DFT results

| Compound | Case | Functional | Remark | Result |
|---|---|---|---|---|
| dried non-crystalline SiO2 with strained, surface-exposed Si and free OH at an areal density of 1.4 nm⁻² | surface Si atom (bonded to 3 O, and to N of the adsorbate; 1.4 Å below the adsorbate-free surface's top heavy atom) beside reacted SiH(NMe2)3 (split into C4H13N2Si (on O) and C2H6N (on Si)), coverage 0.69 × 10¹⁴ cm⁻² | r2SCAN ΔSCF on r2SCAN+rVV10 geometries | its lab check passed, but had no case like this; one small patch, and a learned potential made the glass; the surface is metastable, as it has a lower form; other products may be lower | core-level Si 2p3/2 binding energy (from the vacuum level of the adsorbate-free surface, calibrated to one measured line) 108.34 eV; core-level Si 2p3/2 binding-energy shift (relative to the substrate's own line) -0.47 eV; initial-state part of the Si 2p3/2 shift (relative to the substrate's own line) -0.34 eV; final-state (screening) part of the Si 2p3/2 shift (relative to the substrate's own line) -0.13 eV |
| m-HfO2 | interstitial Ti, total spin moment of 0 μB in the 0 charge state and 1 μB in the -1 charge state | DD-r2SCAN | the spin is unsure; a lower electronic state was found; from an extrapolated curve; such barriers missed their lab check, and real ones can be far lower | classical capture barrier from the configuration-coordinate curves (electron capture at charge 0) 0.01 eV; Marcus capture barrier (electron capture at charge 0) 0.00 eV |
| dissociation of adsorbed CHNH into adsorbed HCN and H on Ni/Si-terminated NiSi(010) (b < a < c setting) | - | harmonic transition-state theory on RPBE//rev-vdW-DF2 | - | log10 of the forward rate constant in s⁻¹ (200 °C) 1.5; log10 of the forward rate constant in s⁻¹ (300 °C) 3.5; log10 of the forward rate constant in s⁻¹ (400 °C) 4.9; log10 of the backward rate constant in s⁻¹ (300 °C, per site at unit coverages) 4.2 |
| tetragonal (P42/nmc) ZrO2 with Sn on 25% of the cation sites | stress-free, one quasi-random Zr24Sn8O64 cell | r2SCAN+rVV10 | the tetragonal cell is distorted, and is tetragonal only on average | density 6.317 g/cm³; effective polar phonon frequency 207 cm-1 |
| 4-atom Cu cluster on bare Si0.5Ge0.5(100), with buckled dimers (p(2×2)) | lowest total energy among the structures sampled, no cluster-surface reaction | HSE06+D3(BJ)//r2SCAN+rVV10 | the same calculation in r2SCAN+rVV10 missed its lab check; the program warned about an electronic state | binding energy per atom against isolated adatoms (positive if bound) 0.49 eV; binding energy per atom against free atoms (positive if bound) 3.04 eV; energy to split into adsorbed clusters of 2 and 2 atoms 0.54 eV |
| substitutional fluorine impurity (F_O) in amorphous InGaZnO4 prepared by melt quenching at 270 K/ps | charge -1, as a fluoride ion, with two electrons trapped near it, with F bonded to Ga at 1.87 Å, In at 2.40 Å, In at 2.55 Å | r2SCAN | a learned potential made the glass; in a larger cell the conduction band may take its electrons | highest harmonic wavenumber of the defect's atoms, with the host held 460 cm-1; Bader charge of that F -0.79 e |
| tetragonal BaTiO3 | Ta-for-Ti substitution | DD-RSH-CAM | the perfect host is probably unstable at 0 K; a further charge may be stable; this method missed its lab check | highest stable charge 1 e; lowest stable charge 0.00 e |
| isolated neutral Cr–In diatomic system | lowest-energy electronic state found | scalar-relativistic r2SCAN | - | highest occupied orbital energy (2 Å apart) -3.51 eV; highest occupied orbital energy (2.2 Å apart) -3.32 eV; highest occupied orbital energy (2.4 Å apart) -3.53 eV; highest occupied orbital energy (2.6 Å apart) -3.55 eV |
| gas-phase dissociative electron attachment e⁻ + Hf(NMe2)3(NEtMe) → Hf(NMe2)2(NEtMe) + NMe2⁻ | - | PBE0-D3(BJ)//ωB97X-D3(BJ) | not checked against measurements | thermochemical threshold energy at 0 K 3.58 eV |
| Ag(111) with a terrace Br coverage of 0.9 nm⁻² | etch step *AgBr + *Br → AgBr2(g) (the Ag is an adatom, and takes Br from the terrace), surface area of 1.15 nm² per cell | r2SCAN+rVV10 | not checked against measurements; the open-shell product is less sure | overall barrier (largest rise from any state to a later one, desorption included) 3.84 eV |
| an extra H atom in amorphous Pd80Si20 | in one cell, at the most stable site, with nearby atoms Pd 1.75, Pd 1.90, Pd 2.04, Pd 2.19, Pd 2.23 Å away, without zero-point energy | RPBE on rescaled r2SCAN geometries | the same calculation in r2SCAN missed its lab check on diffusion barriers; a learned potential made the glass | solution energy at the most stable site (per atom, from H2 gas) 0.05 eV |
| single Cu adatom at a B-type step on Cu(111) with Ti in every other edge site | - | PBEsol | the same calculation in r2SCAN+rVV10 missed its lab check on metal adatoms; the added element's arrangement is assumed | adsorption energy at the step's foot, from the free atom (negative if bound) -3.851 eV |
| perovskite SrTiO3 with 5 Ca for Sr in 8 formula units | one quasi-random cell, stress-free, space group Pm, pseudocubic axes a ≤ b ≤ c | PBEsol | not checked against measurements | lattice constant a 3.832 Å; lattice constant b 3.847 Å; lattice constant c 3.848 Å; volume per formula unit 56.72 Å³ |
| bare (0001)-oriented α-Al2O3 substrate | ordered monolayer of the amine C8H19N (R-NH2 → RNH2*, R = octyl) | optB88-vdW on rev-vdW-DF2 geometries | this kind of calculation missed its lab check | packing density with the lowest energy per molecule (out of 2.56, 3.41 and 5.11) 2.56 molecules/nm² |
| the gas-phase dissociation Ti(NCO)(OMe)3 → Ti(NCO)(OMe)2 + OCH3 | - | PBE0-D3(BJ)//ωB97X-D3(BJ) | not checked against measurements | bond dissociation energy at 0 K 3.87 eV |
| decomposition of adsorbed Al(N(CH3)2)2I to adsorbed Al(N(CH3)2)2 and adsorbed I on Al3Sc(111) terminated by both Al and Sc | - | harmonic transition-state theory on optB88-vdW//rev-vdW-DF2 | the same calculation in rev-vdW-DF2 missed its lab check on barriers; no saddle, as the path falls straight to the products | log10 of the backward rate constant in s⁻¹ (300 °C, per site at unit coverages) 9.9; log10 of the reaction probability per collision from the gas (300 °C) 0.0 |
| gaseous Ta(SH)5⁻ | doublet, anion of: pentakis(sulfanyl)tantalum | ωB97X-D3(BJ) | - | Hirshfeld charge on the Ta atom 0.30 e; least positive Hirshfeld charge on one sulfanyl ligand -0.29 e; most positive Hirshfeld charge on one sulfanyl ligand -0.21 e; Hirshfeld spin population on the Ta atom 0.77; lowest Hirshfeld spin population on one sulfanyl ligand 0.01; highest Hirshfeld spin population on one sulfanyl ligand 0.06 |
| amorphous phase of In-Ga-Zn-O with 10:1:1 cation stoichiometry | In atom (bonded to 5 O; to 6 O without the defect; 3.63 Å from the defect) at interstitial H (charge -1; as H on metal; nearest metals In at 1.7 Å, In at 2.2 Å, Zn at 2.3 Å, Zn at 3.4 Å and In at 3.5 Å) | r2SCAN | such values missed their lab check, which had only other elements; a learned potential made the glass; usually not the lowest form at this charge; includes a lasting rearrangement of the glass | quadrupole coupling C_Q of ¹¹⁵In 227 MHz; field-gradient asymmetry η 0.77 |
| isolated neutral Al–Kr diatomic system | zero of energy at infinitely separated atoms, lowest electronic state obtained | scalar-relativistic PBE0 | not checked against measurements | interaction energy (3 Å apart) 0.078 eV; interaction energy (3.25 Å apart) 0.014 eV |
| short-circuited SrMoO3/PbZr0.5Ti0.5O3/SrMoO3 (001) capacitor with a tetragonal P4mm film and MoO2-terminated electrodes | 17 cation planes thick, ending in PbO, ordered alloy, cubic perovskite SrMoO3 strained to fit the film, abrupt single-domain model, planes counted from the interface that the polarization points away from | r2SCAN+rVV10 | not checked against measurements | out-of-plane polar cation-anion offset in cation plane 1 0.40 Å; out-of-plane polar cation-anion offset in cation plane 2 0.31 Å; out-of-plane polar cation-anion offset in cation plane 3 0.42 Å; out-of-plane polar cation-anion offset in cation plane 4 0.32 Å; out-of-plane polar cation-anion offset in cation plane 5 0.43 Å; out-of-plane polar cation-anion offset in cation plane 6 0.32 Å |
| bcc Mo(211) roughened by 0.5 monolayer of its own atoms on random lattice sites | mean of 2 samples, 146 Å² surface cell | PBEsol + Boltzmann transport | the same calculation in r2SCAN missed its lab check | diffuseness 1 - p of electron scattering (share of drift momentum lost, 0 if specular) 0.782; added resistivity times thickness per surface of a thick film (averaged over current directions) 8.72 μΩ cm nm; added resistivity times thickness per surface of a thick film (current along [1-1-1]) 7.50 μΩ cm nm; added resistivity times thickness per surface of a thick film (current along [01-1]) 9.93 μΩ cm nm |
| amorphous oxide of In and Ga in the atomic ratio 1:5 | O atom (bonded to 2 In and 1 Ga; 3.59 Å from the defect) at an O vacancy (charge 0; the missing O was bonded to 2 In and 2 Ga; nearest metals In at 2.0 Å, In at 2.0 Å, Ga at 2.1 Å, Ga at 2.5 Å and Ga at 3.1 Å) | r2SCAN | not checked against measurements; a learned potential made the glass; with the core hole its sign may differ | initial-state O 1s binding-energy shift (relative to its element's mean in the defect-free film) -0.24 eV; initial-state O 1s binding-energy shift (relative to the same atom without the defect) -0.07 eV |
| amorphous phase of In-Ga-Zn-O with 4:1:1 cation stoichiometry | In atom (bonded to 5 O; 2.90 Å from the defect) at an O vacancy holding two H (charge +2; as one H on metal and a hydroxyl; the missing O was bonded to 4 In; nearest metals In at 2.1 Å, In at 2.2 Å, In at 2.3 Å, In at 2.7 Å and In at 3.6 Å) | r2SCAN | not checked against measurements; a learned potential made the glass; includes a lasting rearrangement of the glass; without the cell's charged background, about 0.2 eV higher per unit of positive charge; with the core hole its sign may differ | initial-state In 1s binding-energy shift (relative to its element's mean in the defect-free film) 0.12 eV; initial-state In 1s binding-energy shift (relative to the same atom without the defect) -0.02 eV |
| Ni adatom on free-standing N-doped monovacancy graphene, with the 3 atoms around the C vacancy replaced by N | - | r2SCAN+rVV10 | not checked against measurements; leaving the opening costs more | barrier to pass through the sheet from where it lands 1.22 eV |